Calculated properties

am-InGaZnO4, Ga atom (bonded to 4 O at 1.83 to 1.93 Å), non-defective cell, melt-quench realization 7
functional: HSE06 on r2SCAN geometries
remark: such values missed their lab check; a learned potential made the glass; the sign means little, as η is near 1
quadrupole coupling C_Q of ⁷¹Ga: 22.4 MHz

a-In-Ga-O (cation ratio In:Ga = 1:5), Ga atom (bonded to 6 O; 2.89 Å from the defect) at interstitial H (charge +1; as a hydroxyl; nearest metals Ga at 2.3 Å, Ga at 2.6 Å, Ga at 2.6 Å, Ga at 2.7 Å and Ga at 2.9 Å)
functional: HSE06 on r2SCAN geometries
remark: such values missed their lab check; a learned potential made the glass
quadrupole coupling C_Q of ⁷¹Ga: -8.6 MHz

am-Ga2O3, Ga atom (bonded to 4 O at 1.82 to 1.86 Å), non-defective cell, melt-quench realization 4
functional: LAK on r2SCAN geometries
remark: such values missed their lab check; a learned potential made the glass
quadrupole coupling C_Q of ⁷¹Ga: -6.5 MHz

amorphous phase of In-Ga-Zn-O with 1:3:2 cation stoichiometry, Ga atom (neighbours O at 1.80, 1.83 and 1.90 Å; H at 1.72 Å; nearest metal Ga at 3.16 Å; 1.72 Å from the defect) at an O vacancy holding one H (charge +1; as H on metal; the missing O was bonded to 2 Ga and 1 Zn; nearest metals Ga at 1.9 Å, Zn at 1.9 Å, Ga at 2.4 Å, Ga at 3.7 Å and Zn at 3.9 Å)
functional: LAK on r2SCAN geometries
remark: such values missed their lab check; a learned potential made the glass
quadrupole coupling C_Q of ⁷¹Ga: -17.5 MHz
field-gradient asymmetry η: 0.81

amorphous phase of In-Ga-Zn-O with 2:2:1 cation stoichiometry, Ga atom (bonded to 4 O; 3.90 Å from the defect) at interstitial H (charge -1; as a hydroxyl; nearest metals In at 2.6 Å, In at 2.8 Å, In at 2.9 Å, Ga at 3.0 Å and In at 3.1 Å)
functional: r2SCAN
remark: such values missed their lab check; a learned potential made the glass; the structure isn't a minimum in HSE06; metals trap two of the electrons, and in HSE06 such forms are almost never as stable as charge +1; includes a lasting rearrangement of the glass
quadrupole coupling C_Q of ⁷¹Ga: 15.8 MHz
field-gradient asymmetry η: 0.42

a-In-Ga-O (cation ratio In:Ga = 1:1), Ga atom (bonded to 4 O at 1.81 to 1.93 Å), non-defective cell, melt-quench realization 3
functional: HSE06 on r2SCAN geometries
remark: such values missed their lab check; a learned potential made the glass
quadrupole coupling C_Q of ⁷¹Ga: -19.0 MHz

amorphous phase of In-Ga-Zn-O with 1:2:1 cation stoichiometry, Ga atom (bonded to 5 O; 3.32 Å from the defect) at interstitial H (charge +1; as a hydroxyl; nearest metals Ga at 2.5 Å, Ga at 2.5 Å, In at 2.6 Å, Ga at 2.9 Å and Ga at 3.3 Å)
functional: r2SCAN
remark: such values missed their lab check; a learned potential made the glass
quadrupole coupling C_Q of ⁷¹Ga: 8.5 MHz
field-gradient asymmetry η: 0.41

amorphous phase of In-Ga-Zn-O with 2:1:1 cation stoichiometry, Ga atom (with a share of the trapped electrons; neighbours O at 1.86, 1.93 and 1.97 Å; nearest metal In at 2.76 Å; 3.13 Å from the defect) at interstitial H (charge -1; as a hydroxyl; nearest metals Zn at 2.5 Å, Ga at 2.8 Å, In at 2.8 Å, In at 3.0 Å and In at 3.0 Å)
functional: HSE06 on r2SCAN geometries
remark: such values missed their lab check; a learned potential made the glass; it may ionize in a larger cell; metals trap two of the electrons, and in HSE06 such forms are almost never as stable as charge +1
quadrupole coupling C_Q of ⁷¹Ga: -19.6 MHz
field-gradient asymmetry η: 0.63